substitutional H on an O site in amorphous indium gallium oxide (In/Ga = 1/1), averaged across sites
functional: HSE06 + transition-state theory with r2SCAN prefactors
remark: a learned potential made the glass; not checked against measurements; in r2SCAN it would probably ionise first at some sites
log10 rate constant (s⁻¹) at 100 °C for transfer of H from metal to oxygen forming OH, lowest-barrier path, charge state +1: -1.5
log10 rate constant (s⁻¹) at 250 °C for transfer of H from metal to oxygen forming OH, lowest-barrier path, charge state +1: 2.6
log10 rate constant (s⁻¹) at 400 °C for transfer of H from metal to oxygen forming OH, lowest-barrier path, charge state +1: 5.0